cubic CaLaGa₄ intermetallic [F-43m, cubic] was studied in PBEsol+D3(BJ) (remark: doubtful: it includes the strain energy of another functional's geometry), where its formation energy equals -0.59 eV/atom.
monoclinic cobalt silicide (CoSi) [C2/m, monoclinic] was studied in DFT (PBEsol), where its density of states within about 0.2 eV of the Fermi level equals 0.487 states/eV per atom, its shear modulus (Hill average) equals 114.0 GPa, its Young's modulus (Hill average) equals 290.2 GPa, its Poisson's ratio (Hill average) equals 0.272, its longitudinal speed of sound in a polycrystal equals 7.619 km/s and its transverse speed of sound in a polycrystal equals 4.261 km/s.
tetragonal GaBN₂ [P-4m2, tetragonal] was studied in evGW0@r2SCAN, where its calculated smallest direct gap equals 5.070 eV.
Within HSE06 hybrid DFT, alpha-Ta₂C [P-3m1, trigonal] ((10-10) in-plane biaxial strain of -3%) (remark: doubtful) is found to have a mean Fermi velocity of 5.363 10⁵ m/s.
W4SO7 [R3] was studied in r2SCAN meta-GGA, where its calculated band gap equals 0.00 eV.
Within HSE06 hybrid DFT, Na3VTe4 [I-43m] is found to have a density of 4.228 g/cm³, a mean distance to the nearest neighbour of 2.774 Å, a lattice constant a of 7.911 Å and a mean distance from the Na site to its 4 nearest neighbours of 3.237 Å.
hexagonal ScCuPb intermetallic [P-62m, hexagonal] ((10-10) in-plane biaxial strain of +1.6%) was studied in PET-MAD-S 1.6 (machine-learned potential), where its volume equals 20.2 Å³/atom.
tetragonal Na₂ZnSiSe₄ [I-4, tetragonal] (P = 4 GPa) was studied in PET-OMAD-S+D3(BJ) (machine-learned potential) (remark: doubtful: it relaxed to a cell whose proportions differ from the given one's by over 8%), where its volume equals 20.9 Å³/atom.